Calculated properties

Within RPBE, Ta solute atom at the [001] symmetric tilt Σ5 (310) grain boundary in face-centred cubic Ir (one segregated atom for every 0.94 nm² of boundary) (remark: the same calculation in r2SCAN missed its lab check) is found to have a segregation energy at the most stable site, relative to a substitutional site in bulk Ir (negative = favorable segregation) of -0.31 eV.